Formula; Symmetry; Theory; Result
WO2; P42/mnm, no. 136; r2SCAN+U; "per-atom electron population of the occupied W(5d) states 3.6; barycentre of the filled part of the W 5d band referenced to the Fermi energy -4.53 eV; per-atom electron population of the occupied O(2p) states 5.0; barycentre of the filled part of the O 2p band referenced to the Fermi energy -5.62 eV"
C13H11ClO3S; P-1, no. 2; r2SCAN+rVV10; "per-atom electron population of the occupied S(3p) states 1.5; S 3p-band center vs. VBM (occupied states) -7.30 eV; per-atom electron population of the occupied Cl(3p) states 5.1; Cl 3p-band center vs. VBM (occupied states) -2.98 eV"